Simulation summary

YIrO4 (P2_1/c, #14), (100) facet, slab: large by DFT-r2SCAN → CH3 adsorption energy using the regularized-restored SCAN (r²SCAN) functional -0.13 eV
CoMnO3 (R-3, #148), (0001) facet by DFT-r2SCAN → CH3 adsorption energy using the regularized-restored SCAN (r²SCAN) functional 1.26 eV